alpha-Al2O3 (R-3c), Pd on Al's site; r²SCAN with HSE06 band edges (remark: less sure for a partly filled d or f shell; an unsure finite-size correction; the host's gap may be too narrow); transition level above valence band (-2/-3): 6.75 eV; transition level below conduction band (-2/-3): 1.36 eV
orthorhombic strontium bismuth tantalate (Cmc2_1), zinc substituting for tantalum (Zn_Ta); DD-RSH-CAM (remark: a charge may not be stable; the carriers may be the host's own); transition level above valence band (+3/+2): 0.04 eV; transition level below conduction band (+3/+2): 4.43 eV
h-boron nitride (P6_3/mmc), gold substituting for boron (Au_B); DD-RSH-CAM (remark: spin-orbit coupling matters here, and is left out; less sure for a partly filled d or f shell); transition level above valence band (+1/0): 1.23 eV; transition level below conduction band (+1/0): 5.50 eV; transition level above valence band (0/-1): 3.67 eV; transition level below conduction band (0/-1): 3.06 eV; transition level above valence band (-1/-2): 4.39 eV; transition level below conduction band (-1/-2): 2.34 eV
Ge_S in free-standing monolayer 1T-SnS2; r²SCAN+rVV10 (remark: the same atoms are lower as another defect; one charge is never the lowest in HSE06 (negative U); such values missed their lab check); transition level above valence band (+2/+1): 0.72 eV; transition level below conduction band (+2/+1): 1.23 eV; transition level relative to the vacuum level (+2/+1): -6.39 eV